DFT results

tetragonal W4Ta (I4/m) by OFR2 → volume 16.0 Å³ per atom